First-principles data

InSBr in Pmmn by hybrid DFT (HSE06) → calculated direct band gap 2.78 eV, density ρ 4.10 g cm⁻³, E_hull (compound itself excluded from the hull) 14 meV per atom
PtTe4 in C2/m by r2SCAN+rVV10, for the best-conducting or the mean polarisation (remark: above a zero of ε1 at 6.80 eV that is too damped to count) → first plasmon energy Ep (best-conducting or mean polarisation) 18.04 eV
ScMo2B4P(10-13) in P-6m2 by DFT (r2SCAN) → γ_surf 1.93 J m⁻²
PdPtBe2 in P4/mmm, spin-orbit: if heavy by the Boltzmann equation for a metal (on r2SCAN's electron-phonon coupling, with PBEsol's spin-orbit correction) → r2SCAN electron-phonon resistivity at 300 K, SOC-corrected where applicable 7.84 μΩ-cm, phonon-limited resistivity at 300 K along the most conductive direction (r2SCAN, with any spin-orbit correction) 7.24 μΩ-cm, r2SCAN electrical resistivity anisotropy ratio (max/min, including any SOC correction) 1.13, conduction-electron mean free path at 300 K calculated with r2SCAN plus any correction for spin-orbit interaction 18.3 nm, Drude relaxation time at 300 K (r2SCAN, with any spin-orbit correction) 13.8 fs, line resistivity at 8 nm linewidth and 300 K (square cross-section, r2SCAN with any spin-orbit coupling correction) 18.7 μΩ-cm
Sr2Te5Cl2 in P-4m2 by rev-vdW-DF2 → atomic volume 32.4 Å³/atom
Zn3Ge2Te5 in R3m by r2SCAN+rVV10 → ΔEf -0.32 eV/atom
Cu4MgNb2Te8 in I-42m by perturbation theory (r2SCAN) → high-frequency dielectric constant used as input to AMSET 7.9
HfCu in P4/nmm by DFT (r2SCAN) → ΔEf -0.15 eV/atom